DFT results

Within DFT-HSE06, Ga on Zn's site in MgZnO2 (Pmc21) (an ordered alloy) is found to have a nearest-neighbour Ga–O distance, charge state +1 of 1.86 Å and a Ga off-site displacement, q = +1 of 0.01 Å.